Calculated properties

Q: What does r²SCAN give for hexagonal AgY3SiS7 (P6_3)?
A: The CBM effective mass is 1.00 m_e.

Task: estimate the r²SCAN+rVV10 result for Cs5NbS4Br2 (Amm2).
Answer: volume per atom 41.2 Å^3/atom

Q: What does r²SCAN give for cubic Ga3CoSc (Pm-3m)?
A: The calculated energy gap is 0.00 eV.

Task: estimate the r²SCAN+rVV10 result for CsInPu2Cl8 (P2/m).
Answer: nearest-neighbour Pu–Cl distance 2.66 Å, nearest-neighbour In–Cl distance 3.15 Å and nearest-neighbour Cs–Cl distance 3.35 Å

Q: What does r²SCAN+rVV10 give for BaMnSnS4 (Fdd2)?
A: The Weiss temperature θ_W is -44 K.

Q: What does r²SCAN give for orthorhombic RuHfSi (Ima2)?
A: The incompressibility is 215 GPa.

Q: What does r²SCAN give for cubic Sc5CuS8 (F-43m)?
A: The heat of formation is -1.96 eV atom⁻¹.

Q: What does r²SCAN give for cubic AuEr (Pm-3m)?
A: The bare Drude plasma energy is 5.79 eV, the position of the lowest plasmon resonance is 11.70 eV, the plasmonic figure of merit −ε′/ε″ at 633 nm is 1.1, the solar absorptance α_s (opaque) is 35 %, the T_lum (film thickness 10 nm) is 55 % and the average imaginary part of the interband relative permittivity (800–2500 nm) is 30.

Task: estimate the r²SCAN result for Mg4NiPtIn2 (P-6m2).
Answer: Ni-3d N(E_F) per eV per Ni atom 0.43, Pt-5d N(E_F) per eV per Pt atom 0.15, In-5s N(E_F) per eV per In atom 0.051 and In-5p N(E_F) per eV per In atom 0.62

Task: estimate the r²SCAN result for tetragonal SnPdRhMn (I-4m2).
Answer: Mn 3d orbital occupancy per atom 5.5, occupied Mn 3d band centre relative to E_F -3.43 eV, Rh 4d orbital occupancy per atom 8.6, occupied Rh 4d band centre relative to E_F -2.65 eV, Pd 4d orbital occupancy per atom 9.4 and occupied Pd 4d band centre relative to E_F -3.78 eV

Task: estimate the r²SCAN+rVV10 result for rhombohedral Bi2Au3RbCs2 (R-3m).
Answer: energy above the hull (EAH) 31 meV per atom, atomization energy per atom 2.78 eV atom⁻¹, density ρ 7.82 g/cm3 and energy of formation including the spin-orbit interaction -0.376 eV atom⁻¹

Q: What does r²SCAN give for PrCd (Pm-3m)?
A: The ε_2^inter(3 eV) is 11 and the ε_2^inter(5 eV) is 5.0.